Computed values

Q: What does HSE06+SOC give for the AlxGa1−xAs (x = 0.25)/AlxGa1−xAs (x = 0.6875) interface on a (001) GaAs substrate?
A: The conduction-band offset (Al0.6875Ga0.3125As minus Al0.25Ga0.75As) is 0.0777 eV, the valence-band offset (Al0.25Ga0.75As minus Al0.6875Ga0.3125As) is 0.253 eV, the computed band gap Eg of Al0.25Ga0.75As is 1.62 eV and the computed band gap Eg of Al0.6875Ga0.3125As is 1.95 eV.

Q: What does HSE06+SOC give for the Ge/Ge1−xSnx (x = 0.125) interface on a (001) Ge0.875Sn0.125 substrate?
A: The conduction-band offset (Ge0.875Sn0.125 minus Ge) is -0.115 eV, the valence-band offset (Ge minus Ge0.875Sn0.125) is -0.0178 eV, the computed band gap Eg of Ge is 0.401 eV and the computed band gap Eg of Ge0.875Sn0.125 is 0.268 eV.